{"compound": "MoRu", "space_group": "P-6m2", "method": "optB88-vdW", "remark": "without LO-TO splitting", "ω_max(Γ) [cm^-1]": 150}
{"compound": "Au2HgGeS2Te2", "space_group": "C2, monoclinic", "method": "LC-ωPBE", "calculated smallest direct gap [eV]": 6.524}
{"compound": "Cu6InAl", "space_group": "P-6m2", "method": "DFT-PBEsol", "ρ(300 K) [μΩ·cm]": 4.9}
{"compound": "TaNbRu", "space_group": "I4mm, tetragonal", "method": "PET-MAD-S 1.6 (machine-learned potential)", "cell volume per atom [Å3/atom]": 16.5}
{"compound": "Sn4S7O", "space_group": "P1, triclinic", "method": "DFT-r2SCAN", "hole eff. mass (directional harmonic avg.) [m_e]": 0.976, "modulus of rigidity (Hill average) [GPa]": 9.86, "Young's modulus (Voigt–Reuss–Hill average) [GPa]": 24.14, "Poisson's ratio (Hill)": 0.224, "longitudinal wave velocity of the polycrystalline aggregate [km s⁻¹]": 2.776}
{"compound": "ScAlPAs", "space_group": "Cm, monoclinic", "method": "PET-OMat-S (machine-learned potential)", "incompressibility [GPa]": 63}
{"compound": "AlGaTe3", "space_group": "Cc", "method": "DFT-r2SCAN", "cell volume per atom [Å3/atom]": 32.5}
{"compound": "AuIn3As2Te2", "space_group": "P-4m2, tetragonal", "system": "at the lattice parameters of AgIn3As2Te2", "method": "DFT-PBEsol", "remark": "without LO-TO splitting", "ω_max(Γ) [cm^-1]": 203}
{"compound": "Zr3C2", "space_group": "R3m", "method": "DFT-HSE06", "remark": "doubtful: it includes the strain energy of another functional's geometry", "ΔHf [eV atom⁻¹]": -0.85}
{"compound": "Cu2AlInSeSTe2", "space_group": "P1, triclinic", "method": "PBEsol+D3", "remark": "doubtful: it includes the strain energy of another functional's geometry", "enthalpy of mixing ΔH_mix from the C2 end members Cu2Al2SeSTe2 and Cu2In2SeSTe2 [meV per atom]": 2.068}
{"compound": "RbNaPtF6", "space_group": "P312, trigonal", "method": "SOGGA", "calculated smallest direct gap [eV]": 2.769}
{"compound": "Na2YScS4", "space_group": "P2/m", "method": "DFT-r2SCAN", "mean electronic dielectric constant ε∞": 5.099, "zero-frequency electronic refractive index (directional average)": 2.258}
{"compound": "Pd2Te", "space_group": "P63/mmc, hexagonal", "method": "SOGGA", "N(E) within ~0.2 eV of EF [states/eV per atom]": 0.559}
{"compound": "Y6LuScO2", "space_group": "Fm-3m, cubic", "method": "DFT-r2SCAN", "volumetric mass density [g/cm3]": 5.549, "mean nearest-neighbor separation [Å]": 2.652, "cell parameter a [Å]": 9.796, "average distance between Sc and its 12 nearest neighbours [Å]": 3.463, "average distance between Lu and its 12 nearest neighbours [Å]": 3.463}
{"compound": "CrB4 (chromium tetraboride)", "space_group": "Immm, orthorhombic", "system": "[100] axis strained uniaxially by +1.6%", "method": "DFT-r2SCAN", "remark": "without LO-TO splitting", "ω_max(Γ) [cm^-1]": 952}
{"compound": "Cd6SeTe5", "space_group": "R3", "method": "DFT-HSE06", "calculated smallest direct gap [eV]": 1.454, "hole eff. mass (directional harmonic avg.) [m_e]": 0.278}